Calculated properties

rock-salt TiC in Fm-3m (+1.5% uniaxial strain along [001], other dimensions held) was studied in PET-MAD-S 1.6 (machine-learned potential), where its lowest optical phonon at the zone centre (negative if imaginary) equals 426.3 cm⁻¹.
Within DFT (PBEsol), SrIrGe2 in R-3m is found to have an elastic constant C13 of 50.09 GPa, an elastic constant C33 of 91.80 GPa, an elastic constant C44 of 45.61 GPa, a Poisson's ratio (Hill average) of 0.326, a longitudinal speed of sound in a polycrystal of 3.901 km/s and a transverse speed of sound in a polycrystal of 1.981 km/s.